Calculated properties

Hf3Se2 (space group I4/mmm) by hybrid DFT (HSE06) (remark: doubtful: it includes the strain energy of another functional's geometry) -> ΔEf -1.06 eV/atom
Cr6ZnSi (space group P4/mmm, #123) by DFT-LDA (remark: doubtful) -> ΔEf 0.07 eV/atom
ScPdCu4 (space group F-43m, #216) by AM05 -> ΔEf -0.34 eV/atom
In2Ga3P4As (space group R3m) by WC (remark: doubtful: it includes the strain energy of another functional's geometry) -> ΔEf -0.26 eV/atom
Sr2IrH5 (space group I4mm, #107) by SOGGA -> ΔEf -0.62 eV/atom
MgGa2O3Se (space group P1, #1) by DFT-LDA (remark: doubtful: it includes the strain energy of another functional's geometry) -> ΔEf -1.95 eV/atom
LaAu4Ag2 (space group I4/mmm, #139) by DFT-LDA -> ΔEf -0.43 eV/atom
La2PbSnO6 (space group R-3) by TM (remark: doubtful: it includes the strain energy of another functional's geometry) -> ΔEf -2.50 eV/atom
Zr4GaN2S (space group P-6m2, #187) by DFT (r2SCAN) -> ΔEf -1.55 eV/atom
Cd2ZnSSe2 (space group P3m1) by TM (remark: doubtful: it includes the strain energy of another functional's geometry) -> ΔEf -0.55 eV/atom
Heusler YAu2In (space group Fm-3m) by mBEEF -> ΔEf -0.85 eV/atom
MgSnP2O8 (space group C2/m, #12) by SevenNet-0 (machine-learned potential) -> ΔEf -2.25 eV/atom
Mg2In3 (space group R-3m, #166) by AM05 -> ΔEf -0.07 eV/atom
K2GaScO4 (space group P2/m, #10) by hybrid DFT (HSE06) -> ΔEf -2.27 eV/atom
Hf4AlC2Se (space group P-6m2, #187) by hybrid DFT (HSE06) (remark: doubtful: it includes the strain energy of another functional's geometry) -> ΔEf -1.04 eV/atom
CaY2Pt3 (space group P4/mmm, #123) by MACE-MPA-0 (machine-learned potential) -> ΔEf -1.13 eV/atom